AuNi2Sn3 [#194]; SevenNet-0 (machine-learned potential); frequency of the lowest Γ-point optical mode (negative values denote imaginary frequencies): 36.16 1/cm
Co8Pt [#139]; MACE-MPA-0 (machine-learned potential); volume per atom: 11.5 Å³ per atom
A15 V3Pt [Pm-3n], at 4.5 GPa; r2SCAN meta-GGA; calculated band gap Eg: 0.00 eV; vs experiment: V3Pt (A15, Pm-3n) at ambient pressure: band gap 0 eV (a metal, no gap)
double perovskite Sr2AlTaO6 [Fm-3m], +2% uniaxial strain along [110]; DFT (PBEsol); median of the optical transition energies: 8.828 eV; strain energy: 3.967 meV/atom; uniaxial stress (+ tensile, − compressive): 5.537 GPa
Mg3RuPd2InPb2 [#38]; r2SCAN meta-GGA; Debye temperature from elastic constants: 216.4 K
MgSiO3 post-perovskite [Cmcm], -3% biaxial strain in the (001) plane, other dimensions held; HSE06 hybrid DFT; calculated band gap Eg: 7.93 eV; vs experiment: unstrained MgSiO3 (enstatite, Pbca): band gap 8.8 eV (300 K, normal-incidence specular reflectance)
CoPtCu5 [R3m]; DFT (PBEsol); near-Fermi-level density of states (DOS, window half-width ≈ 0.2 eV): 0.521 states/eV per atom; spin polarisation of the electronic states near the Fermi level: -35.91 %; maximum local spin moment: 1.615 μB
ordered CuGa0.5In0.5O2 [#164]; DFT (PBEsol); bulk modulus: 145 GPa